| formula | space group | system | method | paramagnet's gap by DMFT [eV] | paramagnet's largest lasting local moment along one axis by DMFT [μB] | largest instantaneous local moment along one axis by DMFT [μB] | measured |
|---|---|---|---|---|---|---|---|
| rhombohedral Mn₂O₃ | R-3, #148 | double counting: following, kelvin: 600 | PBEsol+DMFT at 600 K, paramagnetic | 2.7 | 4.8 | 4.81 | Mn2O3 (ζ, perovskite, P-1): band gap 0.45 eV (direct) |